We ran r2SCAN+rVV10 + SOC on a through-layer S divacancy on neighbouring sites of the two faces of free-standing single-layer 1T-ZrS₂ (remark: a shallow level, mostly set by the cell's size; depends on the cell's size; such values missed their lab check) and found that its double donor level (+2/+1) above E_v is 0.97 eV, its double donor level (+2/+1) below E_c is 0.53 eV and its vacuum-aligned ε(+2/+1) is -5.79 eV. We ran LAK on r2SCAN geometries on an O atom (bonded to 1 Ga and 3 Zn; 2.40 Å from the defect) at an O vacancy (charge +2; the missing O was bonded to 2 Ga and 2 Zn; nearest metals Zn at 1.6 Å, Zn at 2.1 Å, Ga at 2.4 Å, Ga at 2.9 Å and Zn at 3.1 Å) in amorphous Ga-Zn oxide (Ga:Zn = 1:2) (remark: such values missed their lab check; a learned potential made the glass; includes a lasting rearrangement of the glass) and found that its C_Q (e²qQ/h) of ¹⁷O is -1.30 MHz. When the reaction Ru(tmm)(CO)3 → Ru(tmm)(CO)2* + CO* (Ru(tmm)(CO)3 = tricarbonyl(trimethylenemethane)ruthenium) at a full inhibitor layer of N,N-dimethylaniline (bound by PhNMe2 → C8H10N* + ½ H2; 2.2 per nm²) on bare TiN(100) (1.78 nm² cell) is calculated with r2SCAN+rVV10 (remark: not checked against measurements), the saddle-point energy relative to the isolated reactants is 1.38 eV, the change in transition-state energy due to the inhibitor (inhibited − uninhibited, most favorable site on each) is 2.15 eV and the reaction energy to the adsorbed products, relative to the separated reactants is 0.76 eV. When Ti_{Si}–V_{Si} in 4H-carborundum (4H polytype, charge -2, spin 1, on the hexagonal site of Si and the quasi-cubic site of Si, about Cs symmetry, nucleus: Si with 4 C at 1.83 to 1.91 Å, 1.83 Å from the atom with the most spin, mean of 2 alike, the highest in isotropic coupling's size of 3 such) is calculated with PBEsol on HSE06 geometries (remark: the isotropic part lacks core polarization), the A_iso(²⁹Si) is 9.72 MHz and the b(²⁹Si) (A∥ = a + 2b) is 0.04 MHz. When MoO₂Cl₂/r-SnO₂(110) (clean) (coverage 0.78 per nm², reacted: split into MoO2Cl (on O and Sn) and Cl (on Sn), 1 Mo-Cl bond opened) is calculated with r2SCAN+rVV10 (remark: not checked against measurements; depends on the slab's thickness; other products may be lower), the reactive chemisorption energy, gas-phase reference (negative = exothermic) is -3.40 eV. When a surface Ru atom (bonded to H and 9 Ru, and to Si of the adsorbate; 1.1 Å below the adsorbate-free surface's top heavy atom) beside reacted SiH2(NMe2)2 (split into C4H12N2Si (on O and Ru) and 2 × H (on Ru)) on (0001) face of ruthenium with 25% of its hcp hollows filled by oxygen in a 2×2 superstructure (at a coverage of 0.99/nm²) is calculated with RPBE ΔSCF on r2SCAN+rVV10 geometries (remark: its lab check passed, but had no case like this; other products may be lower), the Ru 3d5/2 BE (vs. E_F, one-point calibration to experiment) is 279.72 eV and the Ru 3d5/2 core-level shift with respect to the substrate line is -0.28 eV. When the aqueous cleavage of the Si-H bond of SiH3-H by HF (3 further explicit waters, etchant at 1 mol/L, associative path) is calculated with LC-ωPBE-D3(BJ)/SMD//B3LYP-D4 (remark: this method missed its lab check; in ωB97M-V/SMD it lies below a neighboring minimum, so is no barrier from that side), the ΔG(separated reactants → TS1) for Si-F formation with 2 H transfers at 25 °C is 81.3 kJ/mol and the Gibbs free energy ΔG at 25 °C of the second transition state, in which the Si–H bond breaks and hydrogen is transferred, referenced to infinitely separated reactants is 75.3 kJ/mol. When SiH₂F₂ adspecies on the Si termination of Mo₃Si(110) is calculated with r2SCAN+rVV10//rev-vdW-DF2 (remark: the same calculation in rev-vdW-DF2 missed its lab check), the adsorbate binding energy (negative = attractive) is -1.65 eV and the formation energy relative to HF(g), SiH₄(g) and H₂(g) is -4.25 eV. When gaseous HfF2Cl (name: chlorodifluorohafnium) is calculated with binary-encounter-Bethe (BEB) theory on Hartree-Fock orbitals with an ωB97M-V threshold (remark: not checked against measurements; Hartree-Fock's electronic state may differ from DFT's), the peak electron-impact total ionization cross section (TICS) is 8.48 Å² and the E(σ_max) for electron-impact ionization is 87 eV. We ran HSE06 ΔSCF on r2SCAN+rVV10 geometries on a surface O atom (bonded to 2 Si; 2.8 Å below the surface's top heavy atom; one of 14 alike) of amorphous SiO₂ with 4.1 OH groups/nm² (remark: its lab check passed, but had no case like this; one small patch, and a learned potential made the glass; the surface is metastable, as it has a lower form) and found that its vacuum-referenced O 1s core-level binding energy calibrated against one experimental peak is 538.13 eV and its O 1s core-level shift with respect to the substrate line is -0.04 eV. We ran PW6B95-D3(BJ)//ωB97X-D3(BJ) on the gas-phase reaction Ru(EtCp)2 + Si(OH)(NH2)3 → Ru(OSi(NH2)3)(EtCp) + EtCpH (second reactant: a molecular model of a silanol on nitride; surface modeled: silicon nitride; EtCpH: 1-ethylcyclopentadiene) (remark: not checked against measurements; the saddle lies below the separated products; another of the model's groups binds in the highest saddle, which may lie too low; part of the path wasn't followed, so the barrier may be higher) and found that its 298 K activation enthalpy for the singlet channel measured from the separated-reactant asymptote is 169.1 kJ/mol. When the Hg_{Ge} defect in Ge (germanium) (total magnetic moment 1 μB for q = -1 and 0 μB for q = -2) is calculated with DD-r2SCAN (remark: such values missed their lab check), the emission FWHM at 0 K for electron capture in charge state -1 is 0.06 eV and the spectral width of the emission at T = 0 K (h⁺ capture, initial q = -2) is 0.05 eV. We ran RPBE//rev-vdW-DF2 on CCHC adsorbed on Si-terminated HfSi(210) (axes b < c < a) (remark: the same calculation in rev-vdW-DF2 missed its lab check) and found that its ΔE_form (ref. CH₄(g) and H₂(g)) is 5.09 eV. We ran CCSD(T)//ωB97X-D3(BJ) on the gas-phase reaction HN(CH3)2 + cyclo[NHSiH2NHSiH2] → CH3N(CH3)SiH2NHSiH2NH2 (second reactant: a molecular model of a silazane ring of two Si; surface modeled: silicon nitride) (remark: not checked against measurements; a structure keeps a stray imaginary mode) and found that its Δ_rH(298 K) is -94.7 kJ/mol. We ran rev-vdW-DF2//r2SCAN+rVV10 on the reaction [S]* + SiH(NMe2)3 → NMe2* + [S]SiH(NMe2)2* (SiH(NMe2)3 = tris(dimethylamino)silane) at a full inhibitor layer of butanethiol (bound by BuSH → C4H9* + S* + ½ H2; 2.7 per nm²) on clean (110) facet of W (lateral cell area: 1.48 nm²) (remark: not checked against measurements; the separated products may be too high) and found that its energy of the separated products relative to the separated reactants is 3.65 eV. We ran optB88-vdW//rev-vdW-DF2 on the bond-breaking step that turns adsorbed SiH₂Cl₂ into adsorbed SiH₂Cl plus chlorine adatom on Ni/Si-terminated NiSi(111) (remark: not checked against measurements) and found that its reaction energy with each species adsorbed separately is -1.31 eV.